First-principles data

Within HSE06 hybrid DFT, a neutral cobalt vacancy defect (VCo) in BaCoTaO5 [C2/c] (32-atom host supercell) is found to have a computed max. energy gap near E_F of 2.260 eV, a computed ε(lowest unoccupied) − ε(highest occupied) of 2.260 eV, a total spin magnetic moment of the cell of 15 Bohr magnetons and a maximum local spin moment of 3.209 Bohr magnetons.
Within HISS+SOC, AuRhO2 [P63/mmc] is found to have a m_e* of 0.65 m0.
Within HSE06 hybrid DFT, a (001)-oriented surface of Fe4PdNi7 [P-1] (18.4 Å thick film) is found to have a computed band gap E_g of 0.00 eV.
The (11-20) surface of BeZn2SeTe2 [P3m1] (8.2 Å film) was studied in DFT (PBEsol), where its CBM depth below vacuum equals 3.43 eV.
Within HSE06 hybrid DFT, a (110)-oriented surface of LaPt3Al2 [Cmcm] (6.3 Å thick film) (remark: doubtful: it includes the strain energy of another functional's geometry) is found to have a specific surface energy of 1.52 J/m2.
Within SG4, a (11-20)-oriented surface of NiAs-type NbS (4.9 Å thick film) is found to have a work function of 3.60 eV.
The (100) surface of Ag3AsS4 [Pmn21] (3.9 Å film) was studied in BLYP+D3, where its CBM depth below vacuum equals 3.49 eV.
Within DFT (PBEsol), a film, in (110) orientation, of Y2ZnIn (approx. thickness 10 Å, Sn instead of the outermost In) is found to have an average nearest-neighbor distance of 3.064 angstrom, a separation of the outermost nuclei along the surface normal of 7.686 angstrom and a minimum distance d_min from a substitution site to any atom in the rest of the slab of 3.168 angstrom.
A phosphorus substitutional on selenium (PSe) (site 3 of 3) in ZrSn2Se6 [P-3m1] (sublattice concentration 1/24) was studied in r2SCAN+D3(BJ), where its ΔE_sub equals 2.06 eV.
Cd4HgS2TeSe2 [Cm] was studied in PET-OMAD-S (machine-learned potential), where its volume per atom equals 27.9 Å³/atom.
Within r2SCAN+D3(BJ)-ATM, In8Al15GeP24 [R3] is found to have a computed max. energy gap near E_F of 1.341 eV and a computed ε(lowest unoccupied) − ε(highest occupied) of 0.103 eV.
Within rVV10, BiInSb2Se6 [Cm] is found to have an enthalpy of formation of -0.33 eV per atom.
Within HSE06 hybrid DFT, a tantalum substitutional on titanium (TaTi) in TiNi2ZnAl4 [I4/mmm] (sublattice concentration 1/4) (remark: doubtful: it includes the strain energy of another functional's geometry) is found to have a ΔE_sub of 0.13 eV.
A film, in (101) orientation, of Pt3Ga (film thickness ~9 Å) was studied in DFT (PBEsol), where its a equals 5.472 angstrom, its length of lattice vector b equals 5.522 angstrom, its average nearest-neighbor distance equals 2.575 angstrom and its separation of the outermost nuclei along the surface normal equals 6.963 angstrom.
Within r2SCAN meta-GGA, a (110)-oriented surface of MnCo4 [I4/m] (11.6 Å thick film) is found to have a magnetization M of 2.20 μ_B/atom.
A sheet of Sb2Te3 [P-3m1] (1 layer) was studied in HSE06+D3, where its energy of cleavage equals 0.23 J/m2.